{"compound": "the gas-phase addition VOCl3 + Si2H6 → V(SiH3O)(SiH3)Cl3", "method": "ωB97X-D3(BJ)", "V partial charge in the first reactant (Hirshfeld scheme) [e]": 0.45, "Si–Si distance of the second reactant's reacting bond [Å]": 2.33, "Si-Si Mayer bond order (reacting bond, second reactant)": 0.95, "partial atomic charge (Hirshfeld) on the reacting silicon of the second reactant [e]": 0.2}